In experiments on BaWO4 (I41/a), the formation enthalpy is -407.7 kcal/mol (298 K). WC gives scheelite-type BaWO4 [I41/a] a formation enthalpy of -2.79 eV per atom.
r²SCAN gives ordered BaSe₀.₇₅Te₀.₂₅ [#47] a formation enthalpy of -2.30 eV per atom.
LDA predicts that ordered PdSe₀.₅Te₀.₇₅S₀.₇₅ [#1] (remark: doubtful: it includes the strain energy of another functional's geometry) has a formation enthalpy of -0.25 eV per atom.
HSE06+D3(BJ) gives TaHf₂S₄Se₂ [#8] a formation enthalpy of -1.37 eV per atom.
HSE06 predicts that ordered Sr₂Mg₀.₅Zn₀.₅Sb₂ [#8] has a formation enthalpy of -1.00 eV per atom.
PET-OMAD-S (machine-learned potential) gives Sc₆SiSe₃S₂ [#12] a formation enthalpy of -1.70 eV per atom.
SevenNet-l3i5+D3(BJ) (machine-learned potential) predicts that SiSSe [#14] has a formation enthalpy of -0.58 eV per atom.
GGA-PBEsol predicts that HfZr5Fe8In2 [C2/m] has a formation enthalpy of -0.18 eV per atom.